Computed values

dimerized Si(100)-(2×1) surface saturated with one H atom per dimer atom, SiCl4 adsorbed, 1.18 nm² of surface per supercell
functional: ωB97M-V//r2SCAN+rVV10
remark: not checked against measurements
adsorption energy for molecular (undissociated) adsorption, negative if favourable: -0.40 eV

amorphous SiO2 with 4.1 OH per nm², etch step (*O)2SiF2 + NH3(g) → (*O)SiF2(NH2) + *OH (NH3 breaking the Si-O back bond; once the site has reacted with 1 HF), at the Si that starts bonded to F at 1.57, F at 1.58, O at 1.59 and O at 1.61 Å, whose 1.59 Å bond breaks, 1.45 nm² cell
functional: HSE06-D3(BJ)//r2SCAN+rVV10
remark: not checked against measurements; one patch of a glass that a learned potential made; one site of one small amorphous model; other bonds change too; the surface is metastable, as it has a lower form
ΔE (separated reactants → product): -0.04 eV

MoN (Pnma), Ru migration by the interstitial mechanism, axes b < c < a
functional: HSE06 on r2SCAN geometries
remark: not checked against measurements; the perfect host can distort, which makes this less sure; a hybrid on so coarse a k-mesh is unreliable in a metal
activation energy for migration in the [010] direction: 2.87 eV

pair of neutral He and As atoms in vacuum, lowest-energy spin-unrestricted solution found
functional: scalar-relativistic r2SCAN
net unpaired electron count at an internuclear distance of 0.07 Å: 1
net unpaired electron count at an internuclear distance of 0.1 Å: 1
net unpaired electron count at an internuclear distance of 0.125 Å: 1
net unpaired electron count at an internuclear distance of 0.15 Å: 1
net unpaired electron count at an internuclear distance of 0.2 Å: 1
net unpaired electron count at an internuclear distance of 0.25 Å: 1

substitutional point defect Nb_B in an unsupported h-BN monolayer
functional: HSE06
remark: such values missed their lab check
(+1/+2) thermodynamic transition level above the valence band edge: -1.30 eV
(+2/+1) charge transition level relative to the vacuum level: -7.87 eV
(0/+1) thermodynamic transition level above the valence band edge: 1.85 eV
(+1/0) charge transition level relative to the vacuum level: -4.72 eV
(-1/0) thermodynamic transition level above the valence band edge: 4.69 eV
(0/-1) charge transition level relative to the vacuum level: -1.88 eV

gas-phase reaction Sb(NEtMe)3 + NH3 → Sb(NH2)(NEtMe)2 + HNEtMe
functional: r2SCAN-D4//PBE0-D3(BJ)
remark: not checked against measurements; the barrier from the reactants' complex may be much higher
enthalpy of activation at 298 K (one step, relative to separated reactants): 59.8 kJ/mol

ZrO2:Y,Nb (12.5 and 12.5 cat%, respectively) in the monoclinic P21/c phase, fully relaxed, single Zr24Y4Nb4O64 SQS
functional: HSE06
remark: not checked against measurements
⟨ε∞⟩: 4.56

O-vacancy defect near the interface of an amorphous Al2O3 film on amorphous InGa3Zn2O8, 1.2 Å into the amorphous Al2O3 from interface 1, total charge 0, reaction: the O vacancy + H2 → 2 H on its cations
functional: r2SCAN + transition-state theory with a kT/h prefactor
remark: one path at one site in one model; not checked against measurements
decadic logarithm of the forward rate constant in 1/s, corrected for zero-point energy, at 125 °C: 6.3
decadic logarithm of the forward rate constant in 1/s, corrected for zero-point energy, at 400 °C: 9.3

gas-phase Mg(SiH3)⁺ production via e⁻ + Mg(SiH3)2 → Mg(SiH3)⁺ + SiH3 + 2e⁻
functional: PBE0-D3(BJ)//ωB97X-D3(BJ)
remark: not checked against measurements
0 K thermochemical threshold energy: 8.96 eV

bare Ir(111), Cl atom (in ClMoO2; bonded to Mo) of the adsorbed product of the step MoO2Cl2 → MoO2Cl* + Cl*, coverage 0.98 per nm²
functional: RPBE ΔSCF on r2SCAN+rVV10 geometries
remark: its lab check passed, but had no case like this; the product may have lower forms
binding energy Eb of the chlorine 2p3/2 level with respect to the Fermi energy after calibration to one experimental line: 198.49 eV

gas-phase reaction Al(MeCp)I2 → AlHI2 + cyclo[C(CH2)CHCHCHCH]
functional: r2SCAN-D4//PBE0-D3(BJ)
remark: not checked against measurements
enthalpy change for the reaction at 298 K: 209.1 kJ/mol

RuAl (ruthenium aluminide) (Pm-3m), free-standing (100) slab, 0.75 nm thick,, 5 atomic layers thick, Al-terminated top and bottom, top side covered with 5.6 ordered O adatoms per nm², current in the [010] direction at 300 K
functional: RPBE on rescaled r2SCAN geometries
remark: not checked against measurements
conductance per unit width in the ballistic limit: 5.33 G₀/nm
Sharvin conductance per unit area: 0.547 ×10¹⁵ S/m²
specific ballistic conductance (G/A) divided by its bulk value: 0.441
conductivity ratio σ/σ_bulk assuming equal, constant relaxation times: 0.329
ballistic conductance normalised by that of the bare film for the same transport direction: 1.12

polar orthorhombic (Pca21) HfO2 with Zn on 9.38% of the cation sites and compensating vacancies on 4.69% of the O sites, stress-free, one quasi-random Hf29Zn3O61 cell
functional: LDA
remark: not checked against measurements
K_VRH: 211 GPa
VRH shear modulus: 89 GPa

4H-silicon carbide (P63mc), N-C pair (N_{i}–C_{i}), 4H polytype, charge 0, spin 1/2, about C1 symmetry, nucleus: Si with 4 C at 1.85 to 1.90 Å, 2.76 Å from the atom with the most spin
functional: PBEsol on HSE06 geometries
remark: this charge is never the stable one
net unpaired spin inside the atomic Voronoi polyhedron: 0.042 electrons

a-SiC:H with 42 at.% H (modeled as Si40C44H60), reaction Si-Si + HF → Si-F + H-Si of one molecule with one Si-Si bond, bond with the minimum transition-state energy among those sampled
functional: rev-vdW-DF2 on r2SCAN+rVV10 geometries
remark: barely checked against measurements; the glass is a bond-switching model; probably about 0.2 eV too low, to judge by coupled cluster on molecules
activation energy Ea from the lowest-energy pre-reaction state at the bond: 1.06 eV

W(CO)6 adsorbed on bare β-Ga2O3(010), coverage 0.73 per nm², intact
functional: r2SCAN+rVV10
remark: not checked against measurements; the surface is metastable, as it has a lower form
electronic adsorption energy ΔE_ads, exothermic negative: -1.73 eV